formula; symmetry; system; functional; remark; result
TiMnAgS4; No. 74; +3% equibiaxial strain in (001), other strain components zero; MACE-MPA-0 (machine-learned potential); -; "strain-induced change in total energy 16.37 meV/atom; mean in-plane normal stress in the tension-positive convention 4.207 GPa"
PtSn2Te6; No. 164; -3.6% equibiaxial strain in (10-10), other strain components zero; r²SCAN+rVV10; doubtful; strain-induced change in total energy 23.04 meV/atom
Pd2Rh2Co; No. 139; with the lattice vectors of CoPt2Pd2; PBEsol+DMFT; -; computed electronic band gap 0.00 eV
Ta2Sr2O7; No. 36; uniaxial [010] strain of +1.5%, laterally clamped; r²SCAN; -; "strain-induced change in total energy 1.506 meV/atom; tension-positive uniaxial stress 2.743 GPa"
C7H6BrN3O4S2; No. 1; -; rVV10; doubtful: the cell isn't fully relaxed; ΔHf -0.33 eV/atom
Pd4Sr2Si3; No. 119; -; LDA; doubtful; mean density of states in a window of roughly ±0.2 eV centred on EF 0.679 states/eV per atom
Sc6S2OSe6; No. 44; (001) biaxial strain, ε = -2.4%; r²SCAN; -; average volume per atom 30.7 Å^3/atom
Nb3W3Mo2; Cmm2; +3% uniaxial strain along [100], other dimensions held; r²SCAN; -; "nearest-neighbor distance averaged over all atoms 2.775 angstrom; minimum first-shell distance around Nb 2.803 angstrom; maximum first-shell Nb–neighbour separation r_max 3.345 angstrom"
VSTe; No. 10; -; HSE; -; "mean density of states in a window of roughly ±0.2 eV centred on EF 0.088 states/eV per atom; spin polarization near the Fermi level 44.75 %; maximum spin magnetic moment on a single atom 1.751 Bohr magnetons"
Pt5Cr; No. 123; +1% equibiaxial strain in (001), other strain components zero; GGA-PBEsol; doubtful; "maximum spin magnetic moment on a single atom 0.605 Bohr magnetons; magnetocrystalline anisotropy energy (positive for an easy axis) 0.015 meV/atom; magnetocrystalline anisotropy energy density (positive for an easy axis) 0.166 MJ/m³"
K2UF6; P-62m; -; LDA+U; "doubtful; without LO-TO splitting"; top zone-centre optical mode 466 cm⁻¹
Cu4Pt5Mo; No. 123; (001) biaxial strain, ε = -2%; LDA; -; mean density of states in a window of roughly ±0.2 eV centred on EF 0.769 states/eV per atom